Simulation summary

SrPd2Au4 (space group I4/mmm) was studied in DFT (r2SCAN), where its cell length a equals 7.029 angstrom, its unit-cell parameter c equals 5.433 angstrom, its mass density equals 13.46 g/cm^3, its average nearest-neighbor distance equals 2.794 angstrom and its minimum nearest-neighbour distance equals 2.716 angstrom.

Within DFT (r2SCAN), MgPbSSe (space group P2/m) is found to have a B0 of 63 GPa.

Within DFT-PBEsol, Fe2IrRh6 (space group C2/m) is found to have a D(E) averaged from about 0.2 eV below to about 0.2 eV above EF of 1.218 states/eV per atom, a spin polarization P close to the Fermi level of 20.70 % and a max. atomic spin moment ms of 2.665 μB.

Within hybrid DFT (HSE06), Fe(Ni) in wolframite-type nickel(II) molybdate (1 of 4 replaced) (remark: not the ground state; doubtful: it includes the strain energy of another functional's geometry) is found to have an energy of substitution of -0.12 eV.

Hg3S4Se2Zn3 (space group Pmm2) was studied in DFT (r2SCAN), where its cell length a equals 4.014 angstrom, its lattice parameter b equals 4.032 angstrom and its unit-cell parameter c equals 17.52 angstrom.

Mg7ZnO8 (space group Cm) was studied in r²SCAN+D3(BJ), where its calculated widest DOS gap near the Fermi level EF equals 3.559 eV and its calculated HOMO-LUMO energy gap ΔEHL equals 3.559 eV.

V(Cl)⁰ in SCOC (Sr2CuO2Cl2) (space group I4/mmm) (35 atoms/cell) was studied in DFT (r2SCAN), where its D(E) averaged from about 0.4 eV below to about 0.4 eV above EF equals 0.096 states/eV per atom.

AuMgY4Zn2 (space group R-3m) was studied in DFT (r2SCAN), where its D(E) averaged from about 0.4 eV below to about 0.4 eV above EF equals 0.688 states/eV per atom.

Pb(Ag) in AgAlCu5Pt (space group R3m) (1 of 4 replaced) was studied in r²SCAN-L, where its D(E) averaged from about 0.4 eV below to about 0.4 eV above EF equals 0.326 states/eV per atom.

Within DFT (r2SCAN), a neutral P vacancy in BeGePAs (space group I212121) (64-atom cell) is found to have an average outward movement of the atoms coordinating the defect site of 0.068 angstrom and a displacement d_max of the most displaced host atom of 0.403 angstrom.

Within PBEsol+D3, Be(Al) (site 1 of 4) in Al4As4GaN (space group Cm) (12.5% Be doping) is found to have a calculated HOMO-LUMO energy gap ΔEHL of 0.000 eV.

The (110) face of Mo8Ru (space group I4/mmm) (19.8 Å thin film) was studied in PET-OMAD-S (machine-learned potential), where its surface energy γ equals 3.05 J/m².

Within DFT-PBEsol, Gd(Pa) in fluorite protactinium(IV) oxide (1 of 8 replaced) is found to have a D(E) averaged from about 0.4 eV below to about 0.4 eV above EF of 1.041 states/eV per atom, a spin polarization P close to the Fermi level of -14.79 %, a net μ_spin per cell of 5.087 μB and a max. atomic spin moment ms of 6.727 μB.

The (11-20) face of Pb2SSe2Sn (space group P-3m1) (8.5 Å thin film) was studied in DFT (r2SCAN), where its ionization potential equals 4.48 eV.

Within DFT (r2SCAN), V(Ir)⁰ in CrIrPt2 (space group P4/mmm) (32-atom cell, chemical potentials of the pure elements) (remark: doubtful: it includes the strain energy of another functional's geometry) is found to have a formation energy of 0.85 eV.

Within GAM, the (100) face of AsCuIn2Te2 (space group I-4m2) (4.4 Å thin film) is found to have an ionization potential of 4.28 eV.

Within DFT (r2SCAN), Ti3Ni3PtBi4 (space group Cm) is found to have a directionally averaged hole effective mass (harmonic mean) of 0.720 m_0 and an enthalpy of mixing ΔH_mix from the I-42m end members Ti3Pt4Bi4 and Ti3Ni4Bi4 of 9.342 meV atom⁻¹.

AuBr2ClRb4 (space group P2/m) was studied in DFT (r2SCAN), where its heat of formation equals -1.65 eV/atom.

A neutral Al vacancy in YSc2Al (space group P4/mmm) (32-atom cell, from the pure elements) was studied in PET-OMAD-S (machine-learned potential), where its formation energy equals 2.82 eV.

Within DFT-PBEsol, Sr2AgGa (space group P21/m) is found to have a D(E) averaged from about 0.4 eV below to about 0.4 eV above EF of 0.747 states/eV per atom.

Within PET-OMAD-S+D3(BJ) (machine-learned potential), Al2BP2As (space group I-4m2) is found to have an elastic tensor component C44 of 56.03 GPa, a Voigt-Reuss-Hill Poisson ratio ν_VRH of 0.295, an empirically predicted hardness HV of 7.178 GPa, an aggregate compressional wave velocity VP of 7.152 km/s, a speed of sound (shear waves, polycrystal) of 3.855 km/s and a Debye temperature from elastic constants of 494.0 K.

K2LaO6I (space group Fm-3m) was studied in WC, where its calculated widest DOS gap near the Fermi level EF equals 2.545 eV and its calculated HOMO-LUMO energy gap ΔEHL equals 2.545 eV.

Within DFT-PBEsol, a neutral Al-on-La antisite in LaRuPd2Al4 (space group R-3m) (32-atom cell) is found to have a D(E) averaged from about 0.4 eV below to about 0.4 eV above EF of 0.440 states/eV per atom.

Within AM05, Se(Sb) (site 4 of 5) in AsIn7PSb5 (space group P1) (1 of 10 replaced) (remark: doubtful: it includes the strain energy of another functional's geometry) is found to have an energy of substitution of -0.37 eV.

Within AM05, Sr2Pt6BP (space group R-3m) is found to have a D(E) averaged from about 0.4 eV below to about 0.4 eV above EF of 0.366 states/eV per atom.

Within hybrid DFT (HSE06), the (10-10) face of Al3Cu2NiZr3 (space group P-62m) (5.6 Å thin film) is found to have a D(E) averaged from about 0.2 eV below to about 0.2 eV above EF of 0.623 states/eV per atom.

Within hybrid DFT (HSE06), the (110) face of GePb4Se5 (space group I4) (13.4 Å thin film) is found to have an ionization potential of 4.73 eV.

Within DFT-PBEsol, Cu substituting for Pd in Pd3AuSn2Sb6 (space group R-3) (1 in 6) is found to have a D(E) averaged from about 0.4 eV below to about 0.4 eV above EF of 0.447 states/eV per atom.

The (001) face of Ir2SiZr (space group Cmcm) (10.3 Å thin film) was studied in DFT (r2SCAN), where its average nearest-neighbor distance equals 2.435 angstrom, its geometric slab thickness excluding atomic radii equals 9.507 angstrom and its minimum nearest-neighbour distance equals 2.297 angstrom.

The (100) surface of HfNbPd (space group P4/nmm) (8.5 Å film) was studied in hybrid DFT (HSE06), where its electron work function equals 3.54 eV.

Hf2Zn3 (space group Cmcm) was studied in hybrid DFT (HSE06), where its calculated VBM–CBM gap equals 0.00 eV.

In3Se4 (space group C2/m) was studied in r²SCAN+D3(BJ), where its average volume per atom equals 25.3 A^3/atom.